DFT results

1. reaction Ru(dmbd)(CO)3* + O* → Ru(CO)3* + CH3C(CH2)C(CH3)CH2O* on Ru(10-15) precovered with 5.9 O per nm², 1.69 nm² cell, dmbd: 2,3-dimethylbutadiene: harmonic transition-state theory on r2SCAN+rVV10//rev-vdW-DF2 (remark: the same calculation in rev-vdW-DF2 missed its lab check on clean surfaces' barriers; the layer rearranges into a higher form than its reference, and a lower one may exist; the search may have missed a lower arrangement of the layer; only an estimate, as no saddle converged; may be too fast, as any rise to the separated fragments isn't counted) log₁₀(k1/s⁻¹), forward step, per site with θ = 1 for each adsorbed reactant, T = 200 °C -9.3, log₁₀(k1/s⁻¹), forward step, per site with θ = 1 for each adsorbed reactant, T = 300 °C -4.6, log₁₀(k1/s⁻¹), forward step, per site with θ = 1 for each adsorbed reactant, T = 400 °C -1.4
2. the reaction SiH3OC(CH3)(CHC(CH3)(O))* → acac* + SiH3* on Ir(100), acac: acetylacetonate: harmonic transition-state theory on optB88-vdW//rev-vdW-DF2 (remark: the same calculation in rev-vdW-DF2 missed its lab check on barriers; a lower, chelated state may have been missed; the path may rise further; it probably has a faster way to split; only an estimate, as no saddle converged; a reactant or product has no intact minimum; further bonds break past the saddle) log10 of the rate constant of the forward reaction in s⁻¹ at 200 °C 11.1, log10 of the rate constant of the forward reaction in s⁻¹ at 300 °C 11.3, log10 of the rate constant of the forward reaction in s⁻¹ at 400 °C 11.4
3. dissociation step *Mo(PF₂)(PF₃)₃ → *Mo(PF₂)(PF₃)₂ + *PF₃ on the (110) facet of Mo: harmonic transition-state theory on r2SCAN+rVV10//rev-vdW-DF2 (remark: the same calculation in rev-vdW-DF2 missed its lab check on barriers; no saddle, as the path falls straight to the products) log10 of the rate constant of the forward reaction in s⁻¹ at 200 °C 10.8, log10 of the rate constant of the forward reaction in s⁻¹ at 300 °C 11.3, log10 of the rate constant of the forward reaction in s⁻¹ at 400 °C 11.6, log10 of the reverse rate constant in s⁻¹ at 300 °C, per site at unit coverages 8.1
4. reaction AlH3(N(CH3)3)* → AlH2(N(CH3)3)* + H* on Rh(111) precovered with 1.3 hfac per nm², 1.57 nm² cell, hfac: hexafluoroacetylacetonate: harmonic transition-state theory on RPBE//rev-vdW-DF2 (remark: it may split as it lands; may be too fast, as any rise to the separated fragments isn't counted) log10 of the rate constant of the forward reaction in s⁻¹ at 200 °C 12.5, log10 of the rate constant of the forward reaction in s⁻¹ at 300 °C 12.7, log10 of the rate constant of the forward reaction in s⁻¹ at 400 °C 12.7